Task: estimate the r²SCAN+rVV10 result for TiN(001) on AlF3(11−20) (rhombohedral trifluoride structure).
Answer: spacing 2.07 Å

Q: What does r²SCAN+rVV10 give for the Ru(0001)/In2O3(01−12) (corundum structure) interface?
A: The spacing is 1.92 Å.